Calculated properties

According to r²SCAN, Ru-substituting Mn at the [001] symmetric tilt Σ5 (310) grain boundary in CsCl-type RuAl (substituting on the most open Ru site, one solute atom per 0.84 nm²) (remark: not checked against measurements) has an energy of the segregated solute minus that of the solute on a substitutional site in bulk RuAl of -0.40 eV.